DFT results

AlCa3N3(100) surface [P21/c], terminated by Ca over Ca and N, from the bulk band edges / DFT-HSE06 / electron affinity (EA): -0.93 eV